LDA predicts that ZrO2 in space group Pca2₁ (No. 29) ((111)-oriented film, ε = +2% (biaxial), monodomain, x1 along the long cell axis, x3 along P referenced to fluorite) (remark: not checked against measurements) has an e33 of -1.61 C m⁻², an e31 of -1.77 C m⁻², an e32 of -1.83 C m⁻², an e15 of -0.29 C m⁻² and an e24 of 0.82 C m⁻².
r2SCAN+rVV10 predicts that the etch step (*Ge)2(*GeCl)SiCl + HCl(g) → (*Ge)2SiCl2 + *GeHCl (HCl breaking the Si-Ge dimer bond; Ge in place of three of the site's Si neighbours) on Si(100)-(2×1), with one Cl on each dimer atom (1.18 nm² cell) has a zero-point energy correction to the activation barrier, relative to the adsorbed state of -0.06 eV, a difference in zero-point vibrational energy between the transition state and the separated reactants of -0.03 eV, a zero-point correction to the adsorption energy before reaction of 0.03 eV and a ΔE_ZPE for the reaction, from isolated reactants to product of 0.06 eV.